Computed values

| Compound | Method | Remark | Result |
|---|---|---|---|
| Ti5Te4 (110)/indium niobate (010) stack | r²SCAN+rVV10 with HSE06 band edges | this method failed a lab check: a barrier's change between two metals on one substrate | electron Schottky barrier 0.71 eV; hole Schottky barrier 4.16 eV |
| 4H-SiC with an amorphous Ga0.8Mg0.2O1.02N0.25 overlayer | r²SCAN with hybrid band edges | a learned potential made the glass; this method failed a lab check: barrier for electrons | conduction band step from 4H-SiC to Ga0.8Mg0.2O1.02N0.25 -1.066 eV |
| niobium digermanide (0001)/gold(I) bromide (001) stack | r²SCAN+rVV10 with HSE06 band edges | this method failed a lab check: a barrier's change between two metals on one substrate | electron Schottky barrier 1.61 eV; hole Schottky barrier 0.89 eV |
| magnesium oxide (110) covered by molybdenum (110) | r²SCAN+rVV10 with HSE06 band edges | - | electron Schottky barrier 2.60 eV |